DFT results

- BCu3O5 [P21/c, no. 14]: r2SCAN+U bulk modulus 79 GPa
- As4Ni2Sr [I4/mmm, no. 139]: r²SCAN bulk modulus 82 GPa
- I3In [Fddd, no. 70]: r²SCAN bulk modulus 11 GPa
- orthorhombic GaLuO3: r²SCAN bulk modulus 208 GPa
- OS3Zn4 [P-43m, no. 215]: r²SCAN bulk modulus 91 GPa
- Hf3Te4 [P63/m, no. 176]: r2SCAN+rVV10 bulk modulus 56 GPa
- AlAsMg2N4 [I-4, no. 82]: r2SCAN+rVV10 bulk modulus 163 GPa
- MnNbS6Ta2 [P-1, no. 2]: r²SCAN bulk modulus 66 GPa
- Ni4O5 [I4/m, no. 87]: r²SCAN bulk modulus 157 GPa
- AlI3La2 [P-3m1, no. 164]: r²SCAN bulk modulus 16 GPa
- CsInSb3As [P1]: r2SCAN+rVV10 bulk modulus 17 GPa
- Al2SeSi [I-42d, no. 122]: r2SCAN+rVV10 bulk modulus 67 GPa
- AgCaO4V [Pnma, no. 62]: r²SCAN bulk modulus 60 GPa
- Mo2O8SnW [C2/m, no. 12]: r²SCAN bulk modulus 204 GPa
- Zn8TeSe7 [F-43m]: r²SCAN bulk modulus 63 GPa
- C3OSc3Zr [Pmmm, no. 47]: r²SCAN bulk modulus 185 GPa